Computed values

trigonal Al1 Cu2 Fe1 O4(10-10) slab (space group P-3m1, #164), 9.8 Å thick | HSE06 | highest spin moment of any atom: 4.130 Bohr magnetons
triclinic Cu1 O8 Sr1 W2 (space group P-1, #2) | PBEsol | highest spin moment of any atom: 0.597 Bohr magnetons
Li3CeSb2 (space group P-3m1) | HISS | highest spin moment of any atom: 1.001 Bohr magnetons
SrCuO6I (space group P312), (11-20) surface, 10.3 Å film | r2SCAN+D4 | highest spin moment of any atom: 0.817 Bohr magnetons
Ba3CaSr2Fe2O12 (space group P-4) | r2SCAN | highest spin moment of any atom: 2.470 Bohr magnetons
orthorhombic europium(II) iodide(001) slab (space group Pnma, #62), 8.2 Å thick | PBEsol | highest spin moment of any atom: 6.937 Bohr magnetons
tetragonal Cu1 Mn1 Se2 Tl1 (space group I-4m2, #119) | r2SCAN+rVV10 (remark: not the ground state) | highest spin moment of any atom: 4.312 Bohr magnetons
rhombohedral Bi1 Fe2 O6 Sc1 (space group R3, #146) | HSE06 | highest spin moment of any atom: 4.005 Bohr magnetons
tetragonal K1 Li2 Ni1 O2 (space group I4/mmm, #139) | HISS | highest spin moment of any atom: 0.910 Bohr magnetons
monoclinic Cr1 Mn1 O6 Y2(010) slab (space group P21/c, #14), 8.5 Å thick | HSE06 (remark: not the ground state) | highest spin moment of any atom: 3.445 Bohr magnetons
tetragonal Bi2 Mn1 S4 (space group I41/amd, #141) | optB88-vdW+U | highest spin moment of any atom: 4.410 Bohr magnetons
orthorhombic In1 Ni1 O3(001) slab (space group Pnma, #62), 5.1 Å thick | PBEsol | highest spin moment of any atom: 0.652 Bohr magnetons
melilite-type Ba2CuGe2O7(100) slab, 4.2 Å thick | r2SCAN | highest spin moment of any atom: 0.602 Bohr magnetons
tetragonal I1 N3 Rb2 (space group P4/mbm, #127), Te atom occupying an I lattice site, 1 out of 8 | LDA (remark: doubtful: differences from other cells or methods may come from unequal k-meshes, smearings or other settings) | highest spin moment of any atom: 0.378 Bohr magnetons
monoclinic FeAsO4 (space group P21/c), (001) surface, 11.0 Å film | vdW-DF (remark: not the ground state) | highest spin moment of any atom: 4.007 Bohr magnetons
double perovskite La2MnNiO6(010) slab (space group P21/c, #14), 10.8 Å thick | PBEsol | highest spin moment of any atom: 2.618 Bohr magnetons